Computed values

[r2SCAN+U+rVV10 fit to orders, Monte Carlo] beta-BiFeO3 (Pnma), transition: Néel: Néel point from a spin-model fit to magnetic orders = 516 K [experiment: BiFeO3 (rhombohedrally distorted perovskite, R3c): Néel temperature 653 K (approximate)]